We ran anisotropic Eliashberg theory in r²SCAN on LiIr2Si (Fm-3m, no. 225) and found that its superconducting temperature by anisotropic Eliashberg theory in r2SCAN is 0.0 K. When Nb12AlGe2Sb (Fm-3, no. 202) is calculated with anisotropic Eliashberg theory in r²SCAN, the superconducting temperature by anisotropic Eliashberg theory in r2SCAN is 25.3 K. When ThRh2Ge2 (I4/mmm, no. 139) is calculated with anisotropic Eliashberg theory in r²SCAN, the superconducting temperature by anisotropic Eliashberg theory in r2SCAN is 1.2 K. When La3PbO (Pm-3m, no. 221) is calculated with anisotropic Eliashberg theory in r²SCAN, the superconducting temperature by anisotropic Eliashberg theory in r2SCAN is 4.2 K.